With r2SCAN+rVV10, we obtain for the etch step (*O)2SiCl2 + HCl(g) → (*O)SiCl3 + *OH (HCl breaking the Si-O back bond; once the site has reacted with 1 HCl) on a-SiO2 with 4.1 surface OH sites per nm² (Si site with initial bond lengths Si-O 1.60, 1.61 Å and Si-Cl 2.03, 2.04 Å, breaking the 1.61 Å bond, 1.45 nm² cell) (remark: not checked against measurements; one patch of a glass that a learned potential made; one site of one small amorphous model; the surface is metastable, as it has a lower form) an adsorption energy ΔE_ads of the unreacted species (more negative = more strongly bound) of -0.40 eV and an energy of the product state with respect to the non-interacting reactants of -0.14 eV.